Calculated properties

| crystal | space group | functional | Np–Br nearest-neighbor distance [Å] | Pb–Br nearest-neighbor distance [Å] | In–Br nearest-neighbor distance [Å] |
|---|---|---|---|---|---|
| Pb2InNpBr8 | P2/m | r²SCAN+U | 2.90 | 2.96 | 3.22 |